crystal  space group  method  remark  E_f [eV per atom]
Sn2PbGeSe2Te2  Pm, no. 6  optB86b-vdW  -  -0.31
CaYLiS3  C2/m, no. 12  DFT (r2SCAN)  -  -2.22
barium monoferrite (BaFe2S4)  I4/m  MS-PBEl  doubtful: it includes the strain energy of another functional's geometry  -0.94
Ti3Ni2Ag3  P-62m, no. 189  DFT (PBEsol)  -  -0.18
Cu2SiS2Te  Imm2  DFT-LDA  -  -0.39
SrAuCuSi2  I-4m2, no. 119  PET-OMAD-S (machine-learned potential)  -  -0.48
ScCdAlO4  R3m, no. 160  rVV10  doubtful: it includes the strain energy of another functional's geometry  -2.77
CaCdGe  P4/nmm, no. 129  DFT (PBEsol)  -  -0.49
CaLa2SnN  P4/mmm, no. 123  revTPSS  doubtful: it includes the strain energy of another functional's geometry  -1.04
Cu3Sn4  C2/m, no. 12  DFT (r2SCAN)  -  0.05
Ba2BiSb2  Immm, no. 71  TM  doubtful: it includes the strain energy of another functional's geometry  -0.93
AgC4N3  Ima2, no. 46  PET-OMat-S+D3(BJ) (machine-learned potential)  -  0.42